formula, case, functional, remark, result
"substrate-free ZrO2 film 6 cation layers thick, cut parallel to the (010) plane of the monoclinic P21/c crystal", "substitutional NH on O sites, 1 per side per 27 Å² cell", HSE06 on r2SCAN+rVV10 geometries, not checked against measurements; sensitive to the arrangement of H, absolute difference in E_vac between the top and bottom surfaces 0.00 eV; shift in bulk-based ionization potential from the bare-slab value (averaged over both surfaces) -1.11 eV
a free-standing (-111) film of 5 cation layers cut from monoclinic (P21/c) HfO2, with 5 H2O taken up on each face per 44 Å² cell, PBEsol on r2SCAN+rVV10 geometries, not checked against measurements; some molecules are loosely bound and turn easily; sensitive to the arrangement of H, absolute difference in E_vac between the top and bottom surfaces 0.00 eV
a free-standing (-101) film of 8 cation layers cut from monoclinic (P21/c) Hf0.5Zr0.5O2, "Hf and Zr in alternate planes, with 1 × (O replaced by NH) on each face per 35 Å² cell", r2SCAN on r2SCAN+rVV10 geometries, not checked against measurements; sensitive to the arrangement of H, absolute difference in E_vac between the top and bottom surfaces 0.01 eV
freestanding (101)-oriented rutile TiO2 (P42/mnm) film 6 cation layers thick, "2×1 supercell, 7 H2O adsorbed on each surface per 50 Å² cell", r2SCAN on r2SCAN+rVV10 geometries, not checked against measurements; some molecules are loosely bound and turn easily; sensitive to the arrangement of H, absolute difference in E_vac between the top and bottom surfaces 0.12 eV